Simulation summary

We ran AM05 on the (11-20) surface of MnCuGa in P-6m2, #187 (4.1 Å thick layer) and found that its magnetic moment per atom is 1.12 μB per atom.

We ran SevenNet-0 (machine-learned potential) on Mg<sub>2</sub>ZnHgSi<sub>4</sub>As<sub>8</sub> in Pm, #6 and found that its formation enthalpy is -0.15 eV/atom.

When the (110) surface of MnGaB in Cmmm, #65 (5.5 Å thick layer) is calculated with HSE06 (remark: doubtful: it includes the strain energy of another functional's geometry), the γ<sub>surf</sub> is 1.08 J/m².

We ran TM on the (110) surface of ScCr2Te4 in C2/m (11.3 Å film) and found that its D(E) averaged from about 0.2 eV below to about 0.2 eV above E<sub>F</sub> is 0.425 states/eV per atom, its DOS spin polarization near E<sub>F</sub> is 98.82 % and its highest spin magnetic moment among all atomic sites is 3.604 μ_B.

We ran r2SCAN on the (11-20) surface of ZnSn<sub>2</sub>Bi in R3m, #160 (6.5 Å thick layer) and found that its workfunction is 4.27 eV.

When Ti<sub>5</sub>C<sub>4</sub>O in Immm, #71 is calculated with MACE-MPA-0 (machine-learned potential), the bulk modulus is 261 GPa.

When a neutral Rb interstitial in Rb2CaCl2I2 in I4/mmm (35-atom cell, from the pure elements) is calculated with r2SCAN, the defect formation enthalpy ΔH<sub>f</sub> is 1.80 eV.

We ran PET-OMat-S+D3(BJ) (machine-learned potential) on a neutral Sr vacancy in SrCaMgPSb in Cmc21 (30-atom cell, from the pure elements) and found that its defect formation enthalpy ΔH<sub>f</sub> is 4.29 eV.

When the (11-20) surface of AcTlSe<sub>2</sub> in R-3m, #166 (13.5 Å thick layer) is calculated with BEEF-vdW, the E<sub>vac</sub> − E<sub>VBM</sub> is 4.48 eV.

We ran r²SCANh on a neutral Zn vacancy in Mg3CdZn2O6 in C222 (48-atom cell) and found that its calculated maximum gap around the Fermi energy is 1.983 eV, its calculated E<sub>LUMO</sub> − E<sub>HOMO</sub> is 0.440 eV, its total spin moment per cell is 2 μ_B and its highest spin magnetic moment among all atomic sites is 0.616 μ_B.

We ran HSE06 on the (110) surface of Rh<sub>8</sub>Cu in I4/mmm, #139 (16.9 Å thick layer) and found that its D(E) averaged from about 0.2 eV below to about 0.2 eV above E<sub>F</sub> is 1.018 states/eV per atom.

When C substituting for O (site 3 of 4) in CaGe2O5 in Pbam (1 in 20) is calculated with revPBE0, the calculated maximum gap around the Fermi energy is 2.831 eV and the calculated E<sub>LUMO</sub> − E<sub>HOMO</sub> is 2.831 eV.